Simulation summary

compound  case  method  mean length of the S atom's bonds to the host (in the fourth atomic layer (between the dimer rows)) [Å]  mean length of the S atom's bonds to the host (in the fourth atomic layer (under a dimer row)) [Å]  mean length of the S atom's bonds to the host (in the sixth atomic layer) [Å]  mean length of the S atom's bonds to the host (in the ninth atomic layer) [Å]  mean length of the S atom's bonds to the host (in the top atomic layer, without that site's H) [Å]
Si(001)-(2×1):H at an in-plane strain of +1.5%  neutral S atom on Si's site, 2.44 nm² surface cell  r2SCAN+rVV10  2.51  2.42  2.48  2.48  2.34